DFT results

When BiSb5Te9 in P3m1, no. 156 is calculated with BEEF-vdW, the incompressibility is 22 GPa.
We ran MACE-MPA-0 (machine-learned potential) on BaCuO6Te in P312, no. 149 and found that its incompressibility is 80 GPa.
We ran PET-OMat-S (machine-learned potential) on Al3RhCo4Ir4 in P2/m and found that its incompressibility is 193 GPa.
We ran DFT-r2SCAN on Ba4Au2SbP in P2/m and found that its incompressibility is 25 GPa.